formula & space group & functional & remark & lowest optical-branch frequency at the BZ center (negative for an imaginary mode) [cm⁻¹] \\
\hline
Sn₂GeSi & C2/m & MACE-MPA-0 (machine-learned potential) & - & 37.48 \\
PVO₄ & I-4 & PBE & doubtful & 118.4 \\